Calculated properties

| Crystal | Space group | System | Functional | Remark | Fermi velocity averaged over the Fermi surface [×10⁵ m/s] |
|---|---|---|---|---|---|
| TlCu2S2 | I4/mmm | r2SCAN structure | r2SCAN+SOC | - | 3.57 |
| orthorhombic Sc<sub>3</sub>As<sub>2</sub> | Pnma | structure optimized with r2SCAN, axes chosen so that c > a > b | LAK | - | 2.28 |
| monoclinic Pd<sub>5</sub>As | C2/m | r2SCAN-relaxed structure, a < b < c | HSE06 | - | 5.37 |
| rhombohedral Cu<sub>9</sub>S<sub>5</sub> | R-3m | r2SCAN lattice parameters and atomic positions | PBEsol | - | 3.02 |
| beta-PdBi | - | structure optimized with r2SCAN, axes chosen so that c > a > b | LAK | - | 7.57 |
| orthorhombic YNiSn | Pnma | structure optimized with r2SCAN, axes chosen so that c > a > b | LAK | - | 4.56 |
| orthorhombic Pd<sub>2</sub>Al | Pnma | structure optimized with r2SCAN, axes chosen so that c > a > b | HSE06 | - | 7.82 |
| monoclinic La<sub>3</sub>Ni<sub>4</sub>Ga<sub>2</sub> | C2/m | crystal structure from r²SCAN, cell edges b, c, a in order of increasing length | r2SCAN | - | 3.02 |
| cubic CsTe<sub>2</sub>O<sub>6</sub> | Fd-3m | r2SCAN lattice parameters and atomic positions | HSE06 | its Fermi surface is small, so slight doping could change this greatly | 7.26 |
| hexagonal Zr<sub>6</sub>PtSb<sub>2</sub> | P-62m | r2SCAN lattice parameters and atomic positions | r2SCAN | - | 3.81 |
| monoclinic Hg<sub>2</sub>AsF<sub>6</sub> | C2/m | geometry optimized at the r²SCAN level, axis convention a < c < b | HSE06 | without dispersion, so weakly bound layers or chains may lie too far apart | 14.4 |
| ZrPtAl | P-62c | r2SCAN structure | r2SCAN | - | 2.27 |
| orthorhombic Ca<sub>3</sub>Au | Pnma | structure optimized with r2SCAN, axes chosen so that b > a > c | LAK | - | 3.92 |
| LaRe2Si2 | Imma | r2SCAN structure, axes a < b < c | PBEsol | - | 3.89 |
| D023-ZrGa<sub>3</sub> | - | r2SCAN lattice parameters and atomic positions | LAK | - | 9.36 |
| cubic CaCu<sub>4</sub>In | F-43m | r2SCAN lattice parameters and atomic positions | r2SCAN+SOC | - | 6.20 |